First-principles data

MgSc2CSb in P4/mmm | hybrid DFT (HSE06) | near-Fermi-level density of states (DOS, window half-width ≈ 0.2 eV) 0.324 states/eV per atom | isotropic shear modulus μ (Hill approximation) 77.85 GPa | E_VRH 185.3 GPa | single-crystal elastic constant C11 215.9 GPa | single-crystal elastic constant C12 47.44 GPa | single-crystal elastic constant C13 46.83 GPa
KRhF6 in R-3 | PBEsol+SOC | near-Fermi-level density of states (DOS, window half-width ≈ 0.2 eV) 0.825 states/eV per atom | largest single-site spin moment (m_max) 1.155 μB | maximum on-site orbital magnetic moment (absolute value) 0.306 μB
hexagonal Hf2 S1 in P6_3/mmc, -1.2% biaxial strain in the (10-10) plane | DFT (LDA) (remark: doubtful) | near-Fermi-level density of states (DOS, window half-width ≈ 0.2 eV) 0.408 states/eV per atom
tetragonal Pt1 Si2 V2 in P4/mbm, on the lattice of PtNi2Si2 | OFR2 | near-Fermi-level density of states (DOS, window half-width ≈ 0.2 eV) 0.717 states/eV per atom
η-AuSn4 in Ccce, +1.6% uniaxial strain along [001], other dimensions held | r²SCAN+SOC | near-Fermi-level density of states (DOS, window half-width ≈ 0.2 eV) 0.421 states/eV per atom | elastic strain energy 1.965 meV atom⁻¹ | σ_uniaxial (tensile > 0) 1.522 GPa
monoclinic ordered Zr0.5Ti0.5Te2 in P2/m, at 1.5 GPa | rVV10 | near-Fermi-level density of states (DOS, window half-width ≈ 0.2 eV) 0.400 states/eV per atom
monoclinic Sc2 Te3 in C2/c, at 6 GPa | BEEF-vdW | near-Fermi-level density of states (DOS, window half-width ≈ 0.2 eV) 0.101 states/eV per atom
tetragonal Al7 Ca2 Cu1 in P4mm | r²SCAN+SOC | near-Fermi-level density of states (DOS, window half-width ≈ 0.2 eV) 0.235 states/eV per atom
orthorhombic ordered Be2Zr0.5Ti0.5 in Immm | hybrid DFT (HSE06) | near-Fermi-level density of states (DOS, window half-width ≈ 0.2 eV) 0.372 states/eV per atom
Ti2S in P63/mmc, on the lattice of Hf2S | DFT (PBEsol) | near-Fermi-level density of states (DOS, window half-width ≈ 0.2 eV) 0.951 states/eV per atom
cubic Al1 Cu2 Ir1 in F-43m | AM05 | near-Fermi-level density of states (DOS, window half-width ≈ 0.2 eV) 0.358 states/eV per atom | mean Fermi velocity ⟨vF⟩ 7.152 10⁵ m/s
cubic Ir1 Li1 Ni1 Zr1 in F-43m | r²SCAN-L | near-Fermi-level density of states (DOS, window half-width ≈ 0.2 eV) 0.362 states/eV per atom | mean Fermi velocity ⟨vF⟩ 3.322 10⁵ m/s